Compound & Case & Functional & Remark & Shortest Al-O bond distance [angstrom] & Maximum Al–O bond length [angstrom] & Al–Cl bond length to the adsorbate [angstrom] \\
\hline
bare alpha-Al$_{2}$O$_{3}$ (0001) & surface Al atom (bonded to 3 O, and to Cl of the adsorbate; 0.6 Å above the adsorbate-free surface's top heavy atom) beside reacted HCl (split into Cl (on Al) and H (on O)), coverage 0.73 per nm² & r²SCAN+rVV10 & other products may be lower & 1.72 & 1.87 & 2.12 \\